MACE-MPA-0+D3(BJ) (machine-learned potential) run on Nb2Ir2GaSb [No. 122] finished: mean atomic volume = 19.0 A^3/atom
HSE run on MgSO4 [No. 82], Te_S center, 1 in every 4 substituted finished: calculated largest energy gap near the Fermi level = 5.489 eV, calculated E_LUMO − E_HOMO = 5.489 eV